{"formula": "6-atom Pd cluster on the bare RuAl(110) surface", "case": "no reaction with the surface", "xc": "r²SCAN+rVV10", "remark": "this method missed its lab check; the slab's magnetism may be an artefact", "energy difference between heaped or upright and flat-lying structures (former minus latter) [eV]": 1.35}
{"formula": "Re_6/C54-TiSi2(001) (bare)", "case": "no reaction with the surface", "xc": "r²SCAN+rVV10", "remark": "this method missed its lab check; rests on an intact structure that is metastable against reacting with the surface; the thin slab distorts; the surface is metastable, as it has a lower form", "energy difference between heaped or upright and flat-lying structures (former minus latter) [eV]": 0.12}
{"formula": "Mg_3/ZnO(10-10) (wurtzite, bare surface)", "case": "no reaction with the surface", "xc": "GGA-PBEsol", "remark": "the same calculation in r2SCAN+rVV10 missed its lab check; a larger cell may hold a lower, longer shape; rests on an intact structure that is metastable against reacting with the surface", "energy difference between heaped or upright and flat-lying structures (former minus latter) [eV]": 0.47}
{"formula": "a 5-atom Nb cluster on hydroxylated α-Al2O3(0001), with 15.3 bridging OH per nm²", "case": "unreacted with the surface", "xc": "r²SCAN+rVV10", "remark": "this method missed its lab check; may include a change of the surface itself; rests on an intact structure that is metastable against reacting with the surface", "energy difference between heaped or upright and flat-lying structures (former minus latter) [eV]": -2.20}
{"formula": "Nb_2 on hydroxylated monoclinic HfO2(-111), terminal OH density 2.3 nm⁻², bridging OH density 2.3 nm⁻²", "case": "no reaction with the surface", "xc": "HSE06+D3(BJ)//r²SCAN+rVV10", "remark": "the same calculation in r2SCAN+rVV10 missed its lab check; rests on an intact structure that is metastable against reacting with the surface; the heaped form may be barely stable, or a saddle", "energy difference between heaped or upright and flat-lying structures (former minus latter) [eV]": 2.06}
{"formula": "cluster of 4 In atoms on Pt(111)", "case": "no reaction with the surface", "xc": "RPBE", "remark": "the same calculation in r2SCAN+rVV10 missed its lab check", "energy difference between heaped or upright and flat-lying structures (former minus latter) [eV]": 1.05}
{"formula": "a 4-atom Ru cluster on bare GaN(10-10)", "case": "unreacted with the surface", "xc": "rev-vdW-DF2", "remark": "the same calculation in r2SCAN+rVV10 missed its lab check; a larger cell may hold a lower, longer shape; its magnetic state differs between methods", "energy difference between heaped or upright and flat-lying structures (former minus latter) [eV]": 0.85}
{"formula": "a 6-atom Zn cluster on bare β-Si3N4(0001)", "case": "unreacted with the surface", "xc": "rev-vdW-DF2", "remark": "the same calculation in r2SCAN+rVV10 missed its lab check; the surface is metastable, as it has a lower form; the flat form isn't level", "energy difference between heaped or upright and flat-lying structures (former minus latter) [eV]": 0.63}
{"formula": "4-atom Sn cluster on the bare TiC(100) surface", "case": "no reaction with the surface", "xc": "RPBE", "remark": "the same calculation in r2SCAN+rVV10 missed its lab check", "energy difference between heaped or upright and flat-lying structures (former minus latter) [eV]": 2.01}
{"formula": "5-atom Au cluster on the bare RuO2(110) surface", "case": "no reaction with the surface", "xc": "RPBE", "remark": "the same calculation in r2SCAN+rVV10 missed its lab check; the slab's magnetism may be an artefact", "energy difference between heaped or upright and flat-lying structures (former minus latter) [eV]": -0.06}
{"formula": "a 6-atom Zn cluster on bare rutile TiO2(110)", "case": "unreacted with the surface", "xc": "HSE06+D3(BJ)//r²SCAN+rVV10", "remark": "the same calculation in r2SCAN+rVV10 missed its lab check; the program warned about an electronic state; depends on the slab's thickness; the flat form isn't level", "energy difference between heaped or upright and flat-lying structures (former minus latter) [eV]": 0.10}
{"formula": "Mo_3/NH-TiN(111) (full NH layer on the next N sites)", "case": "no reaction with the surface", "xc": "RPBE", "remark": "the same calculation in r2SCAN+rVV10 missed its lab check; rests on an intact structure that is metastable against reacting with the surface; an idealized termination", "energy difference between heaped or upright and flat-lying structures (former minus latter) [eV]": -0.67}
{"formula": "cluster of 6 Nb atoms on Ir(111)", "case": "no reaction with the surface", "xc": "GGA-PBEsol", "remark": "the same calculation in r2SCAN+rVV10 missed its lab check", "energy difference between heaped or upright and flat-lying structures (former minus latter) [eV]": 1.09}
{"formula": "Rh_3 on clean monoclinic ZrO2(-111)", "case": "no reaction with the surface", "xc": "GGA-PBEsol", "remark": "the same calculation in r2SCAN+rVV10 missed its lab check", "energy difference between heaped or upright and flat-lying structures (former minus latter) [eV]": 0.07}
{"formula": "a 4-atom Pd cluster on monolayer 1T-PtSe2", "case": "unreacted with the surface", "xc": "HSE06+D3(BJ)//r²SCAN+rVV10", "remark": "the same calculation in r2SCAN+rVV10 missed its lab check", "energy difference between heaped or upright and flat-lying structures (former minus latter) [eV]": 0.48}
{"formula": "Ti_4 adsorbed on pristine CoSi2(111) with an outermost Si-Co-Si trilayer", "case": "no reaction with the surface", "xc": "r²SCAN+rVV10", "remark": "this method missed its lab check; the flat form isn't level", "energy difference between heaped or upright and flat-lying structures (former minus latter) [eV]": 4.56}
{"formula": "cluster of 5 Mg atoms on Ru(0001)", "case": "no reaction with the surface", "xc": "r²SCAN+rVV10", "remark": "this method missed its lab check; the program warned about an electronic state", "energy difference between heaped or upright and flat-lying structures (former minus latter) [eV]": 1.09}
{"formula": "cluster of 3 zinc atoms on an octahedrally coordinated (1T) SnS2 monolayer", "case": "no reaction with the surface", "xc": "GGA-PBEsol", "remark": "the same calculation in r2SCAN+rVV10 missed its lab check; the flat form isn't level", "energy difference between heaped or upright and flat-lying structures (former minus latter) [eV]": 0.00}
{"formula": "5-atom Al cluster on the bare TaC(100) surface", "case": "no reaction with the surface", "xc": "GGA-PBEsol", "remark": "the same calculation in r2SCAN+rVV10 missed its lab check; a larger cell may hold a lower, longer shape", "energy difference between heaped or upright and flat-lying structures (former minus latter) [eV]": 0.03}
{"formula": "Pt_6 adsorbed on the (2×1) O/W(110) surface with 0.50 ML O in triply coordinated sites", "case": "no reaction with the surface", "xc": "RPBE", "remark": "the same calculation in r2SCAN+rVV10 missed its lab check; a larger cell may hold a lower, longer shape; rests on an intact structure that is metastable against reacting with the surface; the flat form isn't level", "energy difference between heaped or upright and flat-lying structures (former minus latter) [eV]": -0.15}
{"formula": "cluster of 4 Zn atoms on adsorbate-free tetragonal W2N(001) isostructural with β-Mo2N", "case": "no reaction with the surface", "xc": "RPBE", "remark": "the same calculation in r2SCAN+rVV10 missed its lab check; the surface is metastable, as it has a lower form", "energy difference between heaped or upright and flat-lying structures (former minus latter) [eV]": 1.08}
{"formula": "6-atom Rh nanocluster on the clean surface of hexagonal La2O3, (0001) orientation", "case": "no reaction with the surface", "xc": "rev-vdW-DF2", "remark": "the same calculation in r2SCAN+rVV10 missed its lab check", "energy difference between heaped or upright and flat-lying structures (former minus latter) [eV]": -1.24}
{"formula": "a 2-atom Bi cluster on a free monolayer of MoS2, with one top S in 16 missing", "case": "unreacted with the surface", "xc": "GGA-PBEsol", "remark": "the same calculation in r2SCAN+rVV10 missed its lab check; the flat form isn't level", "energy difference between heaped or upright and flat-lying structures (former minus latter) [eV]": 0.33}
{"formula": "Mn5 cluster adsorbed on monolayer MoSe2", "case": "no reaction with the surface", "xc": "r²SCAN+rVV10", "remark": "this method missed its lab check; rests on an intact structure that is metastable against reacting with the surface; the program warned about an electronic state; its magnetic state differs between methods", "energy difference between heaped or upright and flat-lying structures (former minus latter) [eV]": -0.40}